DFT results

HSE03 run on Be3CdS3Se [R3m], (11-20) surface, 7.2 Å film finished: ionization potential = 6.11 eV
PBE+D3(BJ) run on SnPtSe4 [C2/m], free-standing 2D crystal, 2L finished: ionization potential = 5.33 eV
HSE06@PBE run on GaAlSb2(11-20) slab [R3m], 6.6 Å thick finished: ionization potential = 5.03 eV
HSE06@PBE run on wurtzite AlN [P63mc], (10-10) surface, 10.8 Å film finished: ionization potential = 6.56 eV; vs measured: AlN (P63mc): ionisation energy = 9.5 eV (air-exposed epitaxial film, unchanged after sputter and anneal, synchrotron ARUPS)
rev-vdW-DF2 run on BAs (boron monoarsenide) [P6_3/mmc], free-standing 2D crystal, 4L finished: ionization potential = 5.17 eV
DFT-PBEsol run on BiSbSe3, As on the Bi site (AsBi) in a sheet, 1/7 substitution finished: ionization potential = 5.58 eV
PBE+D3 run on Bi2Te2Se [R-3m], free-standing 2D crystal, 3L finished: ionization potential = 5.01 eV
DFT-PBEsol run on monoclinic hafnium(IV) oxide(010) slab [P2_1/c], 5.2 Å thick finished: ionization potential = 3.86 eV
DFT-r2SCAN run on HfS3 (hafnium trisulphide) [P2_1/m], free-standing 2D crystal, thickness 1 layer finished: ionization potential = 6.21 eV
DFT-PBE run on BiSbSeTe2, free-standing 2D crystal (remark: doubtful) finished: ionization potential = 5.23 eV
DFT (LDA) run on Al2AsBi(11-20) slab [R3m], 4.2 Å thick finished: ionization potential = 5.31 eV
DFT-r2SCAN run on zinc-blende tin monocarbide(110) slab [F-43m], H-passivated thin film, t = 8.9 Å finished: ionization potential = 4.66 eV
PBE+D3(BJ) run on 1T-stannic selenide [P-3m1], free-standing 2D crystal, 3L finished: ionization potential = 5.90 eV
HSEsol run on Zn5Se4Te [I-4m2], (100) surface, 6.1 Å film finished: ionization potential = 5.86 eV
rVV10 run on SnGeSSe [Pm], free-standing 2D crystal, thickness 1 layer (remark: doubtful) finished: ionization potential = 4.54 eV
RPBE run on ZnLa2P2Te(11-20) slab [P-6m2], 9.2 Å thick finished: ionization potential = 4.19 eV